Computed values

When the (010) BaAg2VS4 surface in I222, orthorhombic (3.5 Å thick layer) is calculated with HSE06 (remark: doubtful: it includes the strain energy of another functional's geometry), the E_surf is 0.2 J m-2. When the (010) Ag4Al3 surface in Cm, monoclinic (5.9 Å thick layer) is calculated with vdW-DF-cx (remark: doubtful: it includes the strain energy of another functional's geometry), the E_surf is 1.3 J m-2.